Calculated properties

Crystal; System; Functional; Nitrogen-14 hyperfine interaction tensor eigenvalue closest to zero [MHz]; Nitrogen-14 hyperfine interaction tensor eigenvalue with the middle absolute value [MHz]; Largest-magnitude principal value of the ¹⁴N hyperfine tensor [MHz]; Core-polarization contribution to the ¹⁴N isotropic hyperfine coupling constant [MHz]
GaN; Li_i–Li_Ga, charge 0, spin 1/2, about Cs symmetry, nucleus: N with 3 Ga at 1.94 to 1.97 Å and 1 Li at 1.96 Å, with the most spin; HSE06; -9.16; -9.31; 96.9; -35.8